First-principles data

Formula & Case & Functional & Remark & Stable charge with the Fermi level at the VBM of amorphous InGa3Zn2O8 [e] & Stable charge with the Fermi level at the CBM of amorphous InGa3Zn2O8 [e] \\
\hline
Zn_Hf near the a-HfO$_{2}$/a-InGa$_{3}$Zn$_{2}$O$_{8}$ interface & 1.7 Å from interface 1 in a-HfO$_{2}$, coordinated by 6 O & TASK & one site in one model; shallow levels aren't counted & 0.00 & -2 \\
O_i near the a-Al$_{2}$O$_{3}$/a-InGa$_{3}$Zn$_{2}$O$_{8}$ interface & site 2.2 Å deep on the a-InGa$_{3}$Zn$_{2}$O$_{8}$ side of interface 1, coordination 1 Al + 1 In + 1 Zn for q = +2, 2 Al + 1 Ga + 1 Zn for q = -2 & TASK & one site in one model; shallow levels aren't counted; the defect moves or rebonds away from this site; its depth differs with its charge & 2 & -2 \\